Simulation summary

| Crystal | Symmetry | Method | Result |
|---|---|---|---|
| PtPdRhSb | P4/nmm | DFT-r2SCAN | unscreened plasma frequency 4.39 eV; RMS Fermi velocity 5.54 ×10⁵ m/s; product of electrical resistivity ρ and carrier mean free path λ 15.3 ×10⁻¹⁶ Ω m²; ωp,min 3.90 eV; max. plasma freq. 5.23 eV; ρλ along the most favorable axis 10.6 ×10⁻¹⁶ Ω m² |
| Ga4Pt3Ca2Ge | P-4m2 | DFT-r2SCAN | unscreened plasma frequency 5.10 eV; RMS Fermi velocity 6.72 ×10⁵ m/s; product of electrical resistivity ρ and carrier mean free path λ 13.1 ×10⁻¹⁶ Ω m²; ωp,min 2.94 eV; max. plasma freq. 5.89 eV; ρλ along the most favorable axis 9.76 ×10⁻¹⁶ Ω m² |
| ZrCaSb | I4/mmm | r²SCAN+rVV10 | unscreened plasma frequency 3.28 eV; RMS Fermi velocity 3.70 ×10⁵ m/s; product of electrical resistivity ρ and carrier mean free path λ 19.8 ×10⁻¹⁶ Ω m²; ωp,min 1.64 eV; max. plasma freq. 3.85 eV; ρλ along the most favorable axis 14.6 ×10⁻¹⁶ Ω m² |
| InRuHf2 | P4/mmm | DFT-r2SCAN | unscreened plasma frequency 3.88 eV; RMS Fermi velocity 4.21 ×10⁵ m/s; product of electrical resistivity ρ and carrier mean free path λ 14.4 ×10⁻¹⁶ Ω m²; ωp,min 3.60 eV; max. plasma freq. 4.38 eV; ρλ along the most favorable axis 12.1 ×10⁻¹⁶ Ω m² |
| Ir2LaSrGe4 | Amm2 | DFT-r2SCAN | unscreened plasma frequency 4.27 eV; RMS Fermi velocity 5.72 ×10⁵ m/s; product of electrical resistivity ρ and carrier mean free path λ 16.3 ×10⁻¹⁶ Ω m²; ωp,min 2.37 eV; max. plasma freq. 5.27 eV; ρλ along the most favorable axis 10.9 ×10⁻¹⁶ Ω m² |
| Ba8Ge2P | C2/m | DFT-r2SCAN | unscreened plasma frequency 1.22 eV; RMS Fermi velocity 2.70 ×10⁵ m/s; product of electrical resistivity ρ and carrier mean free path λ 94.4 ×10⁻¹⁶ Ω m²; ωp,min 0.88 eV; max. plasma freq. 1.50 eV; ρλ along the most favorable axis 68.7 ×10⁻¹⁶ Ω m² |
| CuTi3N | Cmcm | DFT-r2SCAN | unscreened plasma frequency 3.03 eV; RMS Fermi velocity 2.47 ×10⁵ m/s; product of electrical resistivity ρ and carrier mean free path λ 14.3 ×10⁻¹⁶ Ω m²; ωp,min 2.32 eV; max. plasma freq. 3.87 eV; ρλ along the most favorable axis 9.48 ×10⁻¹⁶ Ω m² |
| Al2Pt9Y | P4/mmm | DFT-r2SCAN | unscreened plasma frequency 3.72 eV; RMS Fermi velocity 3.63 ×10⁵ m/s; product of electrical resistivity ρ and carrier mean free path λ 14.1 ×10⁻¹⁶ Ω m²; ωp,min 2.90 eV; max. plasma freq. 4.07 eV; ρλ along the most favorable axis 11.8 ×10⁻¹⁶ Ω m² |
| RuSc | Imma | DFT-r2SCAN | unscreened plasma frequency 3.85 eV; RMS Fermi velocity 4.27 ×10⁵ m/s; product of electrical resistivity ρ and carrier mean free path λ 15.2 ×10⁻¹⁶ Ω m²; ωp,min 3.57 eV; max. plasma freq. 4.13 eV; ρλ along the most favorable axis 14.8 ×10⁻¹⁶ Ω m² |
| In3HgNa2 | Pmm2 | DFT-r2SCAN | unscreened plasma frequency 5.37 eV; RMS Fermi velocity 9.47 ×10⁵ m/s; product of electrical resistivity ρ and carrier mean free path λ 17.6 ×10⁻¹⁶ Ω m²; ωp,min 3.56 eV; max. plasma freq. 7.58 eV; ρλ along the most favorable axis 10.2 ×10⁻¹⁶ Ω m² |
| Ta2Ti4C5 | C2/m | DFT-r2SCAN | unscreened plasma frequency 3.63 eV; RMS Fermi velocity 4.29 ×10⁵ m/s; product of electrical resistivity ρ and carrier mean free path λ 16.7 ×10⁻¹⁶ Ω m²; ωp,min 3.22 eV; max. plasma freq. 4.27 eV; ρλ along the most favorable axis 12.6 ×10⁻¹⁶ Ω m² |
| RuMo4Nb5 | P4/mmm | DFT-r2SCAN | unscreened plasma frequency 5.85 eV; RMS Fermi velocity 6.69 ×10⁵ m/s; product of electrical resistivity ρ and carrier mean free path λ 10.3 ×10⁻¹⁶ Ω m²; ωp,min 4.76 eV; max. plasma freq. 6.33 eV; ρλ along the most favorable axis 8.85 ×10⁻¹⁶ Ω m² |
| Ga2PdRh4Fe | P4/mmm | DFT-r2SCAN | unscreened plasma frequency 4.36 eV; RMS Fermi velocity 5.16 ×10⁵ m/s; product of electrical resistivity ρ and carrier mean free path λ 16.7 ×10⁻¹⁶ Ω m²; ωp,min 4.12 eV; max. plasma freq. 4.47 eV; ρλ along the most favorable axis 15.1 ×10⁻¹⁶ Ω m² |
| Mg3La3Ca2 | Immm | DFT-r2SCAN | unscreened plasma frequency 2.07 eV; RMS Fermi velocity 2.36 ×10⁵ m/s; product of electrical resistivity ρ and carrier mean free path λ 29.9 ×10⁻¹⁶ Ω m²; ωp,min 1.37 eV; max. plasma freq. 2.51 eV; ρλ along the most favorable axis 20.9 ×10⁻¹⁶ Ω m² |
| MgMn2Te4 | Fd-3m | r²SCAN+rVV10 | unscreened plasma frequency 2.00 eV; RMS Fermi velocity 3.18 ×10⁵ m/s; product of electrical resistivity ρ and carrier mean free path λ 41.6 ×10⁻¹⁶ Ω m²; transport spin polarisation 100 % |
| Pb2SnGeS5 | Cmc21 | r²SCAN+rVV10 | unscreened plasma frequency 0.44 eV; RMS Fermi velocity 2.21 ×10⁵ m/s; product of electrical resistivity ρ and carrier mean free path λ 662 ×10⁻¹⁶ Ω m²; ωp,min 0.34 eV; max. plasma freq. 0.53 eV; ρλ along the most favorable axis 477 ×10⁻¹⁶ Ω m² |
| PdMgLa | Pnma | DFT-r2SCAN | unscreened plasma frequency 3.36 eV; RMS Fermi velocity 3.83 ×10⁵ m/s; product of electrical resistivity ρ and carrier mean free path λ 18.0 ×10⁻¹⁶ Ω m²; ωp,min 2.51 eV; max. plasma freq. 4.06 eV; ρλ along the most favorable axis 12.5 ×10⁻¹⁶ Ω m² |
| Ir6FeMo | P4/mmm | DFT-r2SCAN | unscreened plasma frequency 4.32 eV; RMS Fermi velocity 4.22 ×10⁵ m/s; product of electrical resistivity ρ and carrier mean free path λ 12.6 ×10⁻¹⁶ Ω m²; ωp,min 4.15 eV; max. plasma freq. 4.41 eV; ρλ along the most favorable axis 11.9 ×10⁻¹⁶ Ω m² |
| SrSbAs | Cmm2 | r²SCAN+rVV10 | unscreened plasma frequency 3.31 eV; RMS Fermi velocity 6.35 ×10⁵ m/s; product of electrical resistivity ρ and carrier mean free path λ 31.3 ×10⁻¹⁶ Ω m²; ωp,min 1.25 eV; max. plasma freq. 4.77 eV; ρλ along the most favorable axis 17.2 ×10⁻¹⁶ Ω m² |
| RuCoBaGe2 | I-4m2 | DFT-r2SCAN | unscreened plasma frequency 2.79 eV; RMS Fermi velocity 3.64 ×10⁵ m/s; product of electrical resistivity ρ and carrier mean free path λ 24.1 ×10⁻¹⁶ Ω m²; ωp,min 2.33 eV; max. plasma freq. 3.54 eV; ρλ along the most favorable axis 15.4 ×10⁻¹⁶ Ω m² |
| V2CuAl | P4/mmm | DFT-r2SCAN | unscreened plasma frequency 3.48 eV; RMS Fermi velocity 3.72 ×10⁵ m/s; product of electrical resistivity ρ and carrier mean free path λ 16.0 ×10⁻¹⁶ Ω m²; ωp,min 2.98 eV; max. plasma freq. 3.70 eV; ρλ along the most favorable axis 15.1 ×10⁻¹⁶ Ω m² |
| Y8Pd2Au | C2/m | DFT-r2SCAN | unscreened plasma frequency 2.20 eV; RMS Fermi velocity 2.28 ×10⁵ m/s; product of electrical resistivity ρ and carrier mean free path λ 24.6 ×10⁻¹⁶ Ω m²; ωp,min 1.86 eV; max. plasma freq. 2.49 eV; ρλ along the most favorable axis 19.6 ×10⁻¹⁶ Ω m² |
| Ga7AuBa2 | P-4m2 | DFT-r2SCAN | unscreened plasma frequency 4.40 eV; RMS Fermi velocity 6.87 ×10⁵ m/s; product of electrical resistivity ρ and carrier mean free path λ 18.5 ×10⁻¹⁶ Ω m²; ωp,min 2.83 eV; max. plasma freq. 5.01 eV; ρλ along the most favorable axis 14.4 ×10⁻¹⁶ Ω m² |
| Zn2MgCuS4 | I-42m | DFT-r2SCAN | unscreened plasma frequency 2.03 eV; RMS Fermi velocity 2.13 ×10⁵ m/s; product of electrical resistivity ρ and carrier mean free path λ 28.1 ×10⁻¹⁶ Ω m²; ωp,min 1.92 eV; max. plasma freq. 2.22 eV; ρλ along the most favorable axis 24.9 ×10⁻¹⁶ Ω m² |